HSE06 on r2SCAN geometries predicts that a Zn atom (bonded to 4 O; 2.89 Å from the defect) at an O vacancy with one H 2.5 Å away (charge -1; as H on metal; the missing O was bonded to 3 In; the metals nearest to the vacant site are In at 1.9 Å, In at 2.2 Å, In at 2.4 Å, In at 2.5 Å and Ga at 3.6 Å) in amorphous In-Ga-Zn-O (In:Ga:Zn = 5:1:6) (remark: such values missed their lab check; a learned potential made the glass; it may ionize in a larger cell; metals trap two of the electrons, and in HSE06 such forms are almost never as stable as charge +1; includes a lasting rearrangement of the glass) has a quadrupole coupling C_Q of ⁶⁷Zn of -10.7 MHz.
PBEsol predicts that migration of the bromine interstitial in hexagonal lanthana (space group P-3m1) (path: the lowest for long-range travel within one plane, charge +1) (remark: not checked against measurements) has a migration barrier of 2.17 eV, a migration volume (positive if pressure raises the barrier) of -5.5 Å³, a slope of the migration barrier with tensile biaxial strain in the (001) plane of 62 meV/%, a slope of the migration barrier with tensile strain under uniaxial stress along [100] (minimum over orientations) of -69 meV/% and a slope of the migration barrier with tensile strain under uniaxial stress along [100] (maximum over orientations) of 92 meV/%.
r2SCAN+rVV10 gives the reaction AsH2* → AsH* + H* (decomposition of an adsorbed fragment; the group's H moves to a surface P atom that is three or more bonds from its site, and its As atom bonds to a surface P atom that is three or more bonds from its site) at two bonded surface atoms (Ga-AsH2 and P-H) on otherwise clean GaP(110) surface (1.25 nm² cell) (remark: its k-points omit Γ, so the gap may be too wide) a highest occupied level of the slab (before the step, relative to vacuum) of -5.77 eV and a lowest unoccupied level of the slab (before the step, relative to vacuum) of -3.88 eV.
r2SCAN+rVV10 gives the reaction Al-O + H2S → Al-SH + H-O of one molecule with one Al-O bond in a-LaAlO3 (at one 1.73 Å bond picked for a low transition state, with the attacked Al bonded to 4 O, and the leaving O to 2 Al and 1 La at angles of 114° and 138° to the bond) (remark: not checked against measurements; a learned potential made the glass; other bonds change too; the search is unsure in glasses with a metal; includes a lasting rearrangement of the glass) an energy of the molecule beside the bond before it reacts (relative to the free gas and the empty glass) of 1.01 eV.
PBEsol gives P diffusion along the coincidence interface of Rh(111) with Si-terminated 3C-SiC(111) (matched at 4:3 surface cells, rotated by 30°, SiC strained by 0.7% and 0.7%) (remark: the same calculation in r2SCAN missed its lab check; an idealized interface) a migration barrier of the pair of substitutional P and a vacancy on Rh sites (along [-101]) of 0.69 eV, a migration barrier of the pair of substitutional P and a vacancy on Rh sites (along [1-21]) of 0.69 eV, a migration barrier of the P interstitial or interstitialcy (along [-101]) of 1.35 eV and a migration barrier of the P interstitial or interstitialcy (along [1-21]) of 1.35 eV.
optB88-vdW on rev-vdW-DF2 geometries predicts that an ordered monolayer of the silanetriol C11H24O3Si (O-H* + R-Si(OH)3 → O-Si(OH)2R* + H2O, R = undec-10-enyl) on hydroxylated (0001) surface of α-Al2O3 with a bridging OH coverage of 15.3 per nm² (3.41 molecules per nm², 2 per cell) (remark: this kind of calculation missed its lab check; such changes were mostly too negative; the silanes aren't cross-linked) has a change in work function on coating (the step in the vacuum level, with no band bending) of 1.85 eV.
r2SCAN predicts that a Zn atom (bonded to 4 O; 2.77 Å from the defect) at interstitial H (charge -1; as H on metal; nearest metals Zn at 1.6 Å, Zn at 1.7 Å, Zn at 2.8 Å, Zn at 3.1 Å and Zn at 3.2 Å) in a-In-Zn-O (cation ratio In:Zn = 1:3) (remark: such values missed their lab check; a learned potential made the glass; usually not the lowest form at this charge; includes a lasting rearrangement of the glass) has a quadrupole coupling C_Q of ⁶⁷Zn of 30.5 MHz and a field-gradient asymmetry η of 0.16.
r2SCAN+rVV10 gives the removal of one surface atom as W(g) on initially unpassivated tungsten (110) surface with bromine adsorbed to an areal density of 7.1 atoms/nm² (0.85 nm² cell) (remark: not checked against measurements; an upper bound) a removal energy (at the easiest site found, with any ligands taken from the surface) of 9.30 eV.
r2SCAN gives an O atom (bonded to 3 Ga at 1.83 to 1.89 Å) (the lower in coupling of 2 such) in a-Ga-Zn-O (cation ratio Ga:Zn = 5:1) (defect-free, quenched sample 6) (remark: such values missed their lab check; a learned potential made the glass) a quadrupole coupling C_Q of ¹⁷O of 5.78 MHz and a field-gradient asymmetry η of 0.40.
r2SCAN+rVV10 gives a wurtzite Al0.67Sc0.33N(0001) capacitor with short-circuited Pt(111) electrodes (8 cation planes thick, ordered alloy with zigzag chains of the rarer cation, fcc Pt strained to fit the film, abrupt single-domain model, polarized from bottom to top, with one added N atom in the layer of cation plane 5 from the bottom, one per 55 Å², neutral cell, planes counted from the interface that the polarization points away from) (remark: not checked against measurements) a density of states at the Fermi level in cation plane 7 of 0.011 per eV per cation and a density of states at the Fermi level in cation plane 8 of 0.017 per eV per cation.
transition-state theory on r2SCAN+rVV10 predicts that one NH3 molecule in a-GeSe2 (at one cell's bottleneck, centred 2.15 Å from the nearest atom of the undisturbed glass, closest contact H to Se 2.62 Å) (remark: not checked against measurements; a learned potential made the glass; one of the path's saddles is unconfirmed, so the barrier may be too low; a lower path may be missing; uncertain by an order of magnitude or more; a real film may be far more permeable) has a log10 of the permeability in mol/(m s Pa) (that cell's, dilute gas, 200 °C) of -18.3 and a log10 of the permeability in mol/(m s Pa) (that cell's, dilute gas, 400 °C) of -17.2.
r2SCAN+rVV10 predicts that the reaction Si-C + HCl → Si-Cl + H-C of one molecule with one Si-C bond in a-SiCN:H with 21 at.% H (modeled as Si46N32C26H28) (at one 1.96 Å bond picked for a low transition state and as typical, with the attacked Si bonded to 2 N and 2 C, and the leaving C to 1 H and 3 Si at angles of 106°, 114° and 120° to the bond, in the product) (remark: the glass is a bond-switching model) has a Bader charge of the attacked Si of 2.98 e, a Bader charge of the leaving C of -1.40 e, a Bader charge of the molecule's Cl of -0.77 e and a Bader charge of the transferred H of 0.05 e.
PBEsol on HSE06 geometries gives a substitutional bismuth impurity neighboring a substitutional carbon impurity (Bi(Si)–C(Si)) in diamond cubic silicon (space group Fd-3m) (charge 0, spin 1/2, about C3v symmetry, nucleus: C with 3 Si at 1.93 Å and 1 Bi at 2.60 Å, part of the defect and with the most spin) an isotropic ¹³C hyperfine coupling a of 73.8 MHz, an axial ¹³C hyperfine coupling b (A∥ = a + 2b) of 18.3 MHz and a net spin on the atom (in its Voronoi cell) of 0.213 electrons.
LAK with a full core hole on r2SCAN geometries gives an O atom (neighbours Ga at 1.80 Å (which has 4 O), Ga at 1.81 Å (4 O), Ga at 2.03 Å (6 O)) in amorphous In-Ga-Zn-O (In:Ga:Zn = 1:4:1) (defect-free, quenched sample 6, 1 eV broadening, energy scale calibrated to ZnO's measured peak) (remark: not checked against measurements; a learned potential made the glass) a peak cross-section of the O K-edge absorption (1st of 3 peaks) of 1.38 Mb, a peak cross-section of the O K-edge absorption (2nd of 3 peaks) of 0.78 Mb and a peak cross-section of the O K-edge absorption (3rd of 3 peaks) of 0.37 Mb.
DD-PBE0 on HSE06 geometries predicts that aluminum replacing zirconium neighboring tungsten replacing hafnium (Al(Zr)–W(Hf)) in ordered Hf0.5Zr0.5O2 (space group Pc) (polar orthorhombic phase, Hf and Zr in alternate (001) planes, charge -3, spin 1, about C1 symmetry, nucleus: Al with 6 O at 1.83 to 2.09 Å, part of the defect, 3.66 Å from the atom with the most spin) has a quadrupole coupling eQVzz/h of ²⁷Al of -6.49 MHz and a net spin on the atom (in its Voronoi cell) of 0.008 electrons.
r2SCAN gives aluminum replacing germanium neighboring silicon replacing germanium (Al(Ge)–Si(Ge)) in tetragonal germania (charge -1) (remark: such values missed their lab check) an initial-state O 1s binding-energy shift from the perfect crystal (mean over 2 atoms 1.2 Å from the defect's centre) of -1.02 eV, an initial-state O 1s binding-energy shift from the perfect crystal (mean over 2 atoms 2.3 Å from the defect's centre) of -0.41 eV, an initial-state O 1s binding-energy shift from the perfect crystal (mean over 2 atoms 2.4 Å from the defect's centre) of -0.76 eV, an initial-state O 1s binding-energy shift from the perfect crystal (mean over 2 atoms 3.0 Å from the defect's centre) of -0.38 eV, an initial-state O 1s binding-energy shift from the perfect crystal (mean over 2 atoms 3.1 Å from the defect's centre) of -0.93 eV and an initial-state O 1s binding-energy shift from the perfect crystal (mean over 2 atoms 3.6 Å from the defect's centre) of -0.26 eV.